{"compound": "Ga5 S21 Y9", "space_group": "R3", "method": "r²SCAN", "elastic shear modulus [GPa]": 30, "E-modulus [GPa]": 78}
{"compound": "V5Ge3B", "space_group": "P63/mcm", "method": "r²SCAN", "elastic shear modulus [GPa]": 128, "E-modulus [GPa]": 293}
{"compound": "Ba3Zn6Si4TeO20", "space_group": "C2/m", "method": "r²SCAN", "elastic shear modulus [GPa]": 46, "E-modulus [GPa]": 121}
{"compound": "Pd2SnBi", "space_group": "Pmmn", "method": "r²SCAN", "elastic shear modulus [GPa]": 25, "E-modulus [GPa]": 70}
{"compound": "C1 Ti1 Zr1", "space_group": "F-43m", "method": "r²SCAN", "elastic shear modulus [GPa]": 75, "E-modulus [GPa]": 189}
{"compound": "TlIn5S6", "space_group": "P21/m", "method": "r²SCAN", "elastic shear modulus [GPa]": 19, "E-modulus [GPa]": 49}
{"compound": "Ba1 F1 Se1", "space_group": "C2/m", "method": "r2SCAN+rVV10", "elastic shear modulus [GPa]": 23, "E-modulus [GPa]": 60}
{"compound": "Mn1 Se4 Ti1", "space_group": "P2/m", "method": "r2SCAN+rVV10", "elastic shear modulus [GPa]": 19, "E-modulus [GPa]": 49}
{"compound": "Hf1 Te1", "space_group": "P4/nmm", "method": "r2SCAN+rVV10", "elastic shear modulus [GPa]": 37, "E-modulus [GPa]": 91}
{"compound": "Co1 Fe6 Ga1", "space_group": "P4/mmm", "method": "r²SCAN", "elastic shear modulus [GPa]": 88, "E-modulus [GPa]": 228}
{"compound": "Li2TlBi", "space_group": "Fm-3m", "method": "r2SCAN+rVV10", "elastic shear modulus [GPa]": 23, "E-modulus [GPa]": 57}
{"compound": "BaCuSe2", "space_group": "P4/nmm", "method": "r2SCAN+rVV10", "elastic shear modulus [GPa]": 21, "E-modulus [GPa]": 55}
{"compound": "ZnH6C5O4", "space_group": "P2/c", "method": "r2SCAN+rVV10", "elastic shear modulus [GPa]": 9, "E-modulus [GPa]": 23}
{"compound": "O6 Y3 Zr1", "space_group": "R-3", "method": "r²SCAN", "elastic shear modulus [GPa]": 62, "E-modulus [GPa]": 163}
{"compound": "Al1 Sb1 Te1 Zn1", "space_group": "R3m", "method": "r2SCAN+rVV10", "elastic shear modulus [GPa]": 28, "E-modulus [GPa]": 72}
{"compound": "beta-CoGa", "method": "GGA-PBEsol", "elastic shear modulus [GPa]": 80, "E-modulus [GPa]": 213}